Simulation summary

Compound  Space group  Method  Remark  ΔH_mix relative to CsPbBr3 (Pnma) and RbPbBr3 (Pnma) [meV/atom]
orthorhombic Br6CsPb2Rb  No. 31  r2SCAN+rVV10  doubtful: it includes the strain energy of another functional's geometry  0.114